{"compound": "V2BiLuO8", "space_group": "I-4m2, tetragonal", "method": "r2SCAN+rVV10", "net magnetic moment [μB per atom]": 0.00}
{"compound": "BiLa4AgO4", "space_group": "Cmmm, orthorhombic", "method": "GGA-PBE", "volume [Å³ per atom]": 23.0}
{"compound": "cadmium telluride", "method": "DD-r2SCANH with spin-orbit coupling", "computed band gap [eV]": 1.59, "measured": "band gap 1.44 eV (298 K)"}
{"compound": "NiMn2O4Br", "space_group": "P4/nmm", "method": "GGA-PBE", "density [g/cm³]": 3.99, "cohesive energy [eV/atom]": 4.46, "states at Fermi level [per eV per atom]": 0.11}
{"compound": "ottemannite Sn2S3", "space_group": "Pnma", "system": "start: r²SCAN", "method": "G0W0 from r2SCAN", "least direct gap by G0W0 from r2SCAN [eV]": 1.56, "excess of the least direct gap over the band gap by G0W0 from r2SCAN [eV]": 0.10}
{"compound": "antifluorite rubidium oxide", "method": "r2SCAN+U+rVV10", "net magnetic moment [μB per atom]": 0.00}
{"compound": "CrAlO3", "space_group": "R32, rhombohedral", "method": "r2SCAN+rVV10", "largest atomic moment [μB]": 2.34, "magnetisation [T]": 0.00, "lead of parallel spins over the best other order [meV per magnetic atom]": -50}
{"compound": "GaMg2CuS4", "space_group": "I-42m, tetragonal", "method": "r2SCANh", "computed band gap [eV]": 2.85}
{"compound": "SnRuSrF", "space_group": "P4/nmm, tetragonal", "method": "r2SCAN meta-GGA", "remark": "the magnetic order is undecided", "net magnetic moment [μB per atom]": 0.23}
{"compound": "Ca5SiAs2", "space_group": "Ama2, orthorhombic", "method": "r2SCAN meta-GGA", "volume [Å³ per atom]": 27.0}
{"compound": "SnMgK2", "space_group": "P6_3/mmc, hexagonal", "method": "r2SCAN+rVV10", "density [g/cm³]": 2.58, "energy above competing phases [meV/atom]": 6, "cohesive energy [eV/atom]": 2.02}
{"compound": "Si2SbAs", "space_group": "R3m, rhombohedral", "method": "r2SCAN meta-GGA", "formation energy [eV per atom]": 0.04}